* Ba3Se2Po (P-3m1), neutral Se-on-Po antisite, 24-atom cell, from the pure elements: OFR2 (remark: doubtful: it includes the strain energy of another functional's geometry) E_form -0.96 eV
* YScCu (P31m, no. 157), neutral missing Y atom, supercell of 27 atoms: BEEF-vdW DOS within ~0.4 eV of EF 1.029 states/eV per atom
* TiPd14Sn (P4/mmm), neutral Pd vacancy (site 1 of 5), 32-atom cell, from the pure elements: GGA-PBEsol E_form 1.64 eV
* (1 1 0) KSrBr3 surface (Cmcm, no. 63), 12.6-Å-thick slab: r²SCAN+rVV10 electron affinity χ 2.16 eV